Computed values

| Formula | System | Functional | Remark | Result |
|---|---|---|---|---|
| the reaction SiHCl* → SiCl* + H* on Si-terminated CoSi2(111) | - | optB88-vdW//rev-vdW-DF2 | the same calculation in rev-vdW-DF2 missed its lab check | E_a from the adsorbed reactant 0.96 eV |
| substitutional S on the Ni sublattice at the Σ7 (321)/[-111] STGB in CsCl-type NiAl | 1 solute atom per 0.92 nm² | r2SCAN meta-GGA | not checked against measurements | change in Griffith work of interfacial separation per solute atom (Rice-Wang, negative if embrittling), solute kept at the site where cleavage finds it -1.96 eV; ΔW_sep (solute at its as-cleaved surface site) -0.34 J m-2; ΔE_seg,surf vs substitutional site in bulk NiAl, as-cleaved solute position, negative if bound -3.62 eV |
| gaseous RhCl3 | name: rhodium trichloride | ωB97X-D3(BJ) | a ground state's spin is unsure | distance from central Rh to ligand Cl 2.157 Å; smallest angle between two Rh–Cl bonds at the same Rh atom 104 degrees; largest Cl–Rh–Cl bond angle 105 degrees |
| adsorbed Zn(C2H5) on Ru(0001) with preadsorbed O at 11.8 atoms/nm² | lateral cell area: 1.02 nm² | optB88-vdW//rev-vdW-DF2 | the same calculation in rev-vdW-DF2 missed its lab check on clean surfaces | reaction energy of formation from solid zinc, gaseous CH4 and gaseous H2 0.76 eV; adsorption energy difference from the bare surface (positive if weaker) 0.18 eV |
| SrTiO3–CaTiO3 perovskite superlattice with (111) orientation | 1 and 1 cation planes in turn, stress-free, space group Pmn21, pseudocubic axes a ≤ b ≤ c | r2SCAN+rVV10 | not checked against measurements | cell length a 3.849 Å; unit-cell dimension b 3.861 Å; c-axis lattice constant 3.861 Å; formula-unit volume 57.36 Å³; mean bridging-anion bond angle between neighbouring octahedra 161.3 degrees; largest deviation of α, β or γ from 90° 0.1 degrees |
| CO(ads) on Mo(111) | lateral cell area: 1.2 nm² | RPBE//rev-vdW-DF2 | lies above a mixture of thinner and denser layers in rev-vdW-DF2 | average binding energy per adsorbate at 17.5 per nm², with negative meaning bound -0.41 eV |
| NH* adlayer on Si-terminated ZrSi2(021) (cell axes c < a < b) | lateral cell area: 0.92 nm² | r2SCAN+rVV10//rev-vdW-DF2 | not checked against measurements; the surface itself rearranges; may be far too high, as forms that rebuild the surface were set aside | adsorbate formation energy averaged over the layer, 15.3 nm⁻², with chemical potentials set by NH3(g) and H2(g) -0.40 eV; adsorbate formation energy averaged over the layer, 16.4 nm⁻², with chemical potentials set by NH3(g) and H2(g) -0.34 eV |
| H2PO4⁻-induced Si–O bond scission in Si(CH3)(OH)2–OSiH3 (low-k OSG cluster model) in aqueous solution | 3 additional explicit water molecules, 1 M etchant, associative mechanism | B3LYP-D4/C-PCM | this method missed its lab check | ΔG(lower → upper point) at T = 25 °C using the barrier-determining pair from ωB97M-V 75.2 kJ/mol |